Calculated properties

compound & space group & system & functional & remark & result \\
\hline
β-Ga2O3 & C2/m & Zn on Ga's site next to interstitial Li, charge +1, spin 1/2, on the Ga site with 4 O at a mean 1.84 Å, about C1 symmetry, nucleus: Zn with 4 O at 1.85 to 2.02 Å and 1 Li at 2.27 Å, part of the defect, 1.92 Å from the atom with the most spin & HSE06 & - & quadrupole coupling eQVzz/h of ⁶⁷Zn -25.4 MHz; field-gradient asymmetry η 0.33; net spin on the atom (in its Voronoi cell) 0.002 electrons; net s spin on the atom (in its PAW sphere) -0.004 electrons; net p spin on the atom (in its PAW sphere) -0.005 electrons; net d spin on the atom (in its PAW sphere) 0.011 electrons \\
h-BN & - & $\mathrm{V_{B}}$–$\mathrm{C_{B}}$, at the measured lattice, charge -2 & r2SCAN & - & Bader charge of B (one atom 2.5 Å from the defect's centre) 2.22 e; Bader charge of B (one atom 2.6 Å from the defect's centre) 2.24 e; Bader charge of N (one atom 2.8 Å from the defect's centre) -2.20 e; Bader charge of B (mean over 2 atoms 2.8 Å from the defect's centre) 2.19 e; Bader charge of N (one atom 3.0 Å from the defect's centre) -2.21 e; Bader charge of N (one atom 3.1 Å from the defect's centre) -1.82 e \\
adatom of titanium on the C54 TiSi$_{2}$(011) surface that ends in a plane of silicon & - & top atoms shifted to the lowest form found in the cut's own cell, with a the shortest axis and c the longest & r2SCAN & not checked against measurements; its lowest form is Si vacancy plus Si adatom plus Ti adatom; a lower path may exist; a lower form of the defect may exist; uses lower magnetic states in which it wasn't relaxed; this form of the face wouldn't be stable in equilibrium & Vineyard attempt frequency (across [-100]) 86 THz; magnitude of the saddle's imaginary frequency (across [-100]) 4.0 THz \\
HfZrO$_{4}$ & Pc & $\mathrm{V_{O}}$–$\mathrm{La_{Hf}}$, polar orthorhombic phase, Hf and Zr in alternate (001) planes, charge 0, spin 1/2, on the O site with 2 Hf and 1 Zr at a mean 2.11 Å, about C1 symmetry, nucleus: La with 7 O at 2.30 to 2.82 Å, part of the defect, 3.7 Å from the atom with the most spin & PBEsol on HSE06 geometries & the isotropic part lacks core polarization & isotropic ¹³⁹La hyperfine coupling a 348 MHz; axial ¹³⁹La hyperfine coupling b (A∥ = a + 2b) 40.8 MHz \\
gas-phase proton-transfer reaction RuH$_{3}$F$_{2}$ + H$_{2}$ → RuH$_{4}$F + HF & - & - & ωB97M-V//ωB97X-D3(BJ) & this method missed its lab check on transition metals' reaction enthalpies & reaction enthalpy at 298 K -13.3 kJ/mol; Gibbs energy of reaction at 100 °C and 1 bar -21.8 kJ/mol; Gibbs energy of reaction at 200 °C and 1 bar -23.8 kJ/mol; Gibbs energy of reaction at 300 °C and 1 bar -25.8 kJ/mol; Gibbs energy of reaction at 400 °C and 1 bar -27.7 kJ/mol \\
bimolecular oxidative-addition reaction between IrCl(CO)$_{3}$(g) and SiH$_{2}$Cl$_{2}$(g) producing IrH(SiHCl$_{2}$)Cl(CO)$_{3}$(g) & - & - & transition-state theory with Eckart tunneling on PBE0-D3(BJ)//ωB97X-D3(BJ) & the same calculation in ωB97M-V missed its lab check on rates; may be far slower at low pressure & log10 of the rate constant in cm³ molecule⁻¹ s⁻¹ (100 °C, high-pressure limit) -16.7; log10 of the rate constant in cm³ molecule⁻¹ s⁻¹ (200 °C, high-pressure limit) -16.4; log10 of the rate constant in cm³ molecule⁻¹ s⁻¹ (300 °C, high-pressure limit) -16.2; log10 of the rate constant in cm³ molecule⁻¹ s⁻¹ (400 °C, high-pressure limit) -16.0 \\
monoclinic ZrO2 & P21/c & Nb on Zr's site next to Si on Zr's site, in its lowest form at each charge & r2SCAN & not checked against measurements & lowest principal value of the elastic dipole (positive if it expands the crystal) (charge +1, Fermi level at the valence band top) -20.8 eV; middle principal value of the elastic dipole (positive if it expands the crystal) (charge +1, Fermi level at the valence band top) -3.5 eV; highest principal value of the elastic dipole (positive if it expands the crystal) (charge +1, Fermi level at the valence band top) -0.5 eV \\
B diffusion along the coincidence interface of Ru(0001) with Si-terminated 3C-SiC(111) & - & matched at 4:3 surface cells, rotated by 30°, SiC strained by 1.4% and 1.4% & PBEsol & the same calculation in r2SCAN missed its lab check; an idealized interface & activation energy including any defect formation (along [2-1-10]) 2.31 eV; activation energy including any defect formation (along [01-10]) 2.31 eV; activation energy in the easiest direction minus the bulk's 0.50 eV; activation energy in the easiest direction minus the bulk's, plus the segregation energy -1.06 eV \\
3-atom Sn cluster on H-covered Si(100)-(2×1), each dimer atom bearing one H & - & lowest form found, unreacted with the surface & rev-vdW-DF2 & the same calculation in r2SCAN+rVV10 missed its lab check; rests on an intact structure that is metastable against reacting with the surface; the program warned about an electronic state; the heaped form may be barely stable, or a saddle & binding energy per atom against free atoms (positive if bound) 2.18 eV \\
gaseous Cu(PF3) & - & name: (trifluorophosphine)copper & binary-encounter-Bethe (BEB) theory on G0W0 levels//ωB97X-D3(BJ) & not checked against measurements & electron-impact ionization rate coefficient (Maxwellian electrons, kT = 2 eV) 1.1e-15 m³/s; electron-impact ionization rate coefficient (Maxwellian electrons, kT = 3 eV) 4.7e-15 m³/s; electron-impact ionization rate coefficient (Maxwellian electrons, kT = 5 eV) 1.9e-14 m³/s; electron-impact ionization rate coefficient (Maxwellian electrons, kT = 10 eV) 7.3e-14 m³/s \\
Be grain-boundary diffusion in fcc Rh along the Σ5 (310)[001] symmetric tilt boundary & - & - & r2SCAN & this method missed its lab check & segregation energy from its most stable site in bulk Rh (negative if bound) -0.90 eV \\
Mo$_{2}$C & Pbcn & $\mathrm{Ir_{C}}$ center, rich limits set by the pure elements or spontaneous vacancies, ignoring other compounds & optB86b-vdW on r2SCAN geometries & not checked against measurements & solution energy (Mo-rich, Ir from bulk Ir) 4.50 eV; solution energy (C-rich, Ir from bulk Ir) 5.06 eV \\
amorphous SiO2 with 4.1 F per nm² & - & etch step (*O)SiF3 + HCl(g) → *OH + SiClF3(g) (HCl breaking the last Si-O back bond; once the site has reacted with 2 HF), at the Si that starts bonded to F at 1.56, F at 1.57, F at 1.57 and O at 1.60 Å, whose 1.60 Å bond breaks, 1.45 nm² cell & r2SCAN+rVV10 & one edge is a state of the slab's back; one patch of a glass that a learned potential made; one site of one small amorphous model; the surface is metastable, as it has a lower form & highest occupied level of the slab (before the step, relative to vacuum) -8.70 eV; lowest unoccupied level of the slab (before the step, relative to vacuum) -2.14 eV; highest occupied level of the slab (after the step, with any gaseous product gone, relative to vacuum) -8.49 eV \\
NH$_{2}$/NH$_{3}$-terminated AlN(0001) (3:1, one ligand on every top Al) after HCl adsorption at 6.0 nm⁻² & - & 1.00 nm² cell & r2SCAN+rVV10 & the polar slab has an unscreened field & mean Bader charge (added Cl bonded to 1 Al) -0.82 e; mean Cl-Al bond length (added Cl bonded to 1 Al) 2.188 Å \\
CuZn & Pm-3m & (111) surface, 16.9 Å slab, relaxed in the 1×1 cell, cut between atomic planes 0.84 Å apart, with Zn outermost on one side and Cu on the other, on the side cut with Zn outermost, for the outermost Zn atom & r2SCAN & may depend on the slab's thickness & outward displacement from the bulk site -0.20 Å; lateral displacement from the bulk site 0.00 Å; Bader charge 0.19 e; shortest Zn-Cu distance 2.433 Å \\
reaction CuI* + H* → Cu* + HI* on Al/Cu-terminated θ-CuAl2(101) & - & - & harmonic transition-state theory on optB88-vdW//rev-vdW-DF2 & the same calculation in rev-vdW-DF2 missed its lab check on barriers; only an estimate, as no saddle converged & log10 of the forward rate constant in s⁻¹ (200 °C, per site at unit coverages) -4.6; log10 of the forward rate constant in s⁻¹ (300 °C, per site at unit coverages) -1.5; log10 of the forward rate constant in s⁻¹ (400 °C, per site at unit coverages) 0.6; log10 of the backward rate constant in s⁻¹ (300 °C, per site at unit coverages) 11.2 \\
clean NiSi(010) (Pnma setting, b the shortest axis) & - & F atom (bonded to Si of the surface; one of 2 alike) of reacted SF4 (split into F2S (on Ni) and 2 × F (on Si)), coverage 0.89 per nm² & RPBE ΔSCF on r2SCAN+rVV10 geometries & not checked against measurements; the thin slab distorts; the surface is metastable, as it has a lower form; other products may be lower & core-level F 1s binding-energy shift (relative to F bonded to S in gaseous SF4, a mean over 4 such atoms, after adding the adsorbate-free surface's work function) -4.22 eV \\
amorphous In-Ga-O with In:Ga = 3:1 & - & Ga atom (with a share of the trapped electrons; neighbours O at 1.86, 1.92 and 2.02 Å; nearest metal In at 2.68 Å; 2.37 Å from the defect) at interstitial H (charge -1; as a hydroxyl; nearest metals Ga at 2.3 Å, Ga at 2.4 Å, In at 2.8 Å, In at 3.0 Å and In at 3.1 Å) & r2SCAN & a learned potential made the glass; it may ionize in a larger cell; metals trap two of the electrons, and in HSE06 such forms are almost never as stable as charge +1 & gain of s electrons in the atom's sphere (relative to the same atom without the defect) 0.14 \\
silver solute at the Σ3[1-10](112) symmetrical tilt grain boundary in body-centered cubic tungsten & - & one solute atom per 0.74 nm² & r2SCAN & not checked against measurements & free-surface segregation energy from a substitutional site in bulk W (negative if bound) (solute left where the cleavage finds it) -2.28 eV \\
HF$_{2}$⁻ attack on a Si(OH)$_{3}$-OSi(OSiH$_{3}$)$_{3}$ cluster representing SiO$_{2}$ with Si–O bond rupture in aqueous medium & - & 3 further explicit waters, etchant at 1 mol/L, associative path & PBE0-D3(BJ)/SMD//B3LYP-D4 & this method missed its lab check; in ωB97M-V/SMD it lies below a neighboring minimum, so is no barrier from that side & Gibbs energy of the second transition state relative to the separated reactants (H transfer, 25 °C) 33.8 kJ/mol \\
amorphous Ga-Zn oxide (Ga:Zn = 1:1) & - & O atom (neighbours Ga at 1.83 Å (which has 4 O), Ga at 1.88 Å (4 O), Zn at 1.97 Å (5 O)), defect-free, quenched sample 7, 1 eV broadening, energy scale calibrated to ZnO's measured peak & r2SCAN with half a core hole & not checked against measurements; a learned potential made the glass & peak cross-section of the O K-edge absorption (1st of 4 peaks) 1.38 Mb; peak cross-section of the O K-edge absorption (2nd of 4 peaks) 1.16 Mb; peak cross-section of the O K-edge absorption (3rd of 4 peaks) 0.45 Mb; peak cross-section of the O K-edge absorption (4th of 4 peaks) 0.54 Mb \\
PtF$_{4}$ on Pt(111) & - & - & detailed balance with unit sticking on rev-vdW-DF2 & this method missed its lab check on binding energies & log10 of the desorption rate constant in s⁻¹ (200 °C) -11.7; log10 of the desorption rate constant in s⁻¹ (300 °C) -6.8; log10 of the desorption rate constant in s⁻¹ (400 °C) -3.4 \\
zinc-blende GaAs & F-43m & Sn on Ga's site next to a vacancy of Ga, charge 0, spin 1, about Cs symmetry, nucleus: As with 4 Ga at 2.45 to 2.48 Å, 6.84 Å from the atom with the most spin, mean of 2 alike & r2SCAN on HSE06 geometries & probably depends on the cell's size; the isotropic part lacks core polarization; in a test radical the isotropic part was over 25% off the all-electron value & isotropic ⁷⁵As hyperfine coupling a 9.07 MHz; axial ⁷⁵As hyperfine coupling b (A∥ = a + 2b) 8.55 MHz \\
Ir_i in amorphous Nb$_{2}$O$_{5}$ & - & charge +2, Fermi level at mid-gap, mean over cells' lowest sites & r2SCAN & not checked against measurements; a learned potential made the glass; charge or spin leaves the guest in some cells; the glass settled further in some cells & solution energy (against bulk Ir) 1.67 eV; solution energy (against a free Ir atom) -5.43 eV \\